Calculated properties

* monoclinic HfO₂ (P2₁/c), In-for-Hf substitution, charge 0, spin 1/2, about C1 symmetry, nucleus: In with 7 O at 2.09 to 2.49 Å, part of the defect, 2.49 Å from the atom with the most spin: HSE06 (remark: a lower, rearranged state exists; the isotropic part lacks core polarization) isotropic hyperfine coupling constant a_iso for ¹¹⁵In -130 MHz, ¹¹⁵In dipolar hyperfine coupling T (A∥ = A_iso + 2T) 2.83 MHz
* Si(100)-(2×1), with one H on each dimer atom, Hf atom (in C13H17HfO; bonded to O and 10 C, and to Si of the surface) of the adsorbed product of the step Si-H* + Hf(MeCp)2Me(OMe) → Si-Hf(MeCp)2(OMe)* + CH4, coverage 0.85 per nm²: r²SCAN ΔSCF on r²SCAN+rVV10 geometries (remark: not checked against measurements; the product may have lower forms; less sure for a transition metal in a compound) core-level Hf 4f7/2 binding-energy shift (relative to Hf bonded to O and 11 C in gaseous Hf(MeCp)2Me(OMe)) -0.34 eV, initial-state part of the Hf 4f7/2 shift (relative to Hf bonded to O and 11 C in gaseous Hf(MeCp)2Me(OMe)) 1.17 eV, final-state (screening) part of the Hf 4f7/2 shift (relative to Hf bonded to O and 11 C in gaseous Hf(MeCp)2Me(OMe)) -1.51 eV
* the reaction Al(C2H5)3Cl* → Al(C2H5)3* + Cl* on Al/Ir-terminated IrAl(110): optB88-vdW//rev-vdW-DF2 (remark: the same calculation in rev-vdW-DF2 missed its lab check; a bond is so stretched that an adsorbate may be little more than its pieces) energy barrier for the surface reaction from the adsorbed initial state 0.28 eV
* N1 Ti1 (Fm3̄m), randomly distributed H_N substitutional defects, 5.8 defects per 100 lattice sites, i.e. 12% of the N sublattice: PBEsol volumetric mass density 5.39 g/cm³, relative volume difference from the pristine crystal with the same number of sites (uncertain by 0.5 percentage points or more) -0.3 %
* amorphous Si₃N₄ with 4.3 NH₂ and 4.3 NH per 100 Å² of surface, reaction [C6H4N3]* + Mo(CO)6 → [C6H4N3]Mo(CO)5* + CO at a full inhibitor layer of benzotriazole (bound by benzotriazole + NH2* → C6H4N3* + NH3; 3.4 per nm²), less one molecule per cell,, cell footprint 1.16 nm²: r²SCAN+rVV10 (remark: not checked against measurements; its edge-sharing tetrahedra may be unusually reactive; one patch of a glass that a learned potential made; the separated products may be too high; the slab has a lower form) ΔE_rxn (separated reactants → separated products) 0.56 eV
* Co1 Si2 (Fm3̄m), CaF2 structure, [100] tensile test at a constant negative hydrostatic pressure of magnitude 2 GPa, other stresses relaxed, stress and strain zeroed at that pressure: r2SCAN (remark: run without spin, though a magnetic state lies lower at the highest stress; past the first instability in r2SCAN) lateral strain in the [010] direction at 60% elongation -9.9 %, lateral strain in the [010] direction at 62.5% elongation -10.0 %, lateral strain in the [010] direction at 65% elongation -10.1 %
* the gas-phase reaction Co(nacnac)3 → Co(nacnac)2 + nacnac, nacnac: N,N'-dimethyl-2,4-pentanediiminato: PBE0-D3(BJ) Co-L bond length in the reactant (L = leaving ligand, bound through N) 1.998 Å, Σ(Wiberg-Mayer bond orders) to the leaving ligand 0.81, q_Bader(leaving ligand) in the reactant -0.47 e, electronic dissociation energy with fragments kept at their geometries in the reactant 316 kJ/mol
* breakdown of CHNH₂ already adsorbed on ruthenium (0001) into NH₂* and CH*: r²SCAN+rVV10//rev-vdW-DF2 (remark: not checked against measurements) energy of reaction with all species adsorbed separately -0.88 eV
* melt-quenched amorphous InGaZnO₄ (quench rate 3 K/ps), Zn atom (bonded to 4 O; 3.53 Å from the defect) at an O vacancy (charge 0; the missing O was bonded to 2 Ga and 2 Zn; nearest metals Ga at 1.5 Å, Zn at 1.8 Å, Zn at 1.9 Å, Ga at 2.4 Å and Zn at 3.5 Å): LAK on r²SCAN geometries (remark: such values missed their lab check; a learned potential made the glass) C_Q(⁶⁷Zn) -31.4 MHz
* an O vacancy in amorphous Ga2O3, 180-atom sample no. 4: HSE06 + transition-state theory with r²SCAN prefactors (remark: a learned potential made the glass; not checked against measurements; corrected for the glass's own relaxation; a lower path may be missing) log10 of the defect diffusion coefficient in cm²/s for charge state +2 at 100 °C -22.2, log10 of the defect diffusion coefficient in cm²/s for charge state +2 at 200 °C -17.7, log10 of the defect diffusion coefficient in cm²/s for charge state +2 at 300 °C -14.9, log10 of the defect diffusion coefficient in cm²/s for charge state +2 at 400 °C -13.0
* outward diffusion of N at the Si-terminated hexagonal MoSi2(10-11) surface, nitrogen at 1.4 atoms/nm², resurfacing from the most favorable site at most 2.15 Å deep to the most favorable surface site: RPBE + harmonic transition-state theory on rescaled rev-vdW-DF2 geometries and vibrations (remark: not checked against measurements) lg(k/s⁻¹) at 200 °C 11.8, lg(k/s⁻¹) at 300 °C 12.0, lg(k/s⁻¹) at 400 °C 12.2
* otherwise hydrogen-covered (0001) face of 4H-SiC with bilayer steps, reaction SiF4(g) → SiF3* + F* (dissociative adsorption) at two neighbouring atoms of a step's edge (bare C and bare C), cell cross-section 2.62 nm² parallel to the surface: r²SCAN+rVV10 d(Si–C) at the TS (bond formed) 2.42 Å, d(F–C) at the TS (bond formed) 2.70 Å, TS bond length of the Si–F bond that is cleaved 1.63 Å, νi(TS), lower bound 583 cm^-1